Computed values

Q: What does rSCAN give for cubic Zr6CdGa in No. 200?
A: The formation energy is -0.24 eV per atom.